DFT results

Crystal; Symmetry; Method; Mixing enthalpy with respect to P6̄m2 AlBNAs and P6̄m2 AlBNP [meV atom⁻¹]
orthorhombic Al₂AsB₂N₂P; No. 25; DFT (LDA); -4.570